First-principles data

Compound, System, Theory, Remark, "EB(O 1s) (EF = 0, calibrated to one experimental line) [eV]"
pristine copper (100) substrate, "O atom (in ClMoO2; bonded to Mo, and to Cu of the surface) of reacted MoO2Cl2 (split into ClMoO2 (on Cu) and Cl (on Cu)), coverage 0.99 per nm²", RPBE ΔSCF on r2SCAN+rVV10 geometries, "its lab check passed, but had no case like this; other products may be lower", 530.26